DFT results

| Formula | Space group | Case | Functional | Remark | Result |
|---|---|---|---|---|---|
| cubic CuTa | Pm3̄m | starting from the P4/mmm structure | ADP (force field) | - | mean atomic volume 16.0 Å^3/atom |
| tetragonal MnBa₂Ge₂O₈ | P4bm | - | DFT (r2SCAN) | - | net magnetization 0.23 μB/atom |
| Ge3Si13 | Cm | +0.8% biaxial strain in the (001) plane | GLLB-SC | - | CBM effective mass 0.28 m0 |
| orthorhombic GaAuSTe | Aem2 | - | PET-OMat-S (machine-learned potential) | without LO-TO splitting | highest optical phonon frequency at Γ 301 cm-1 |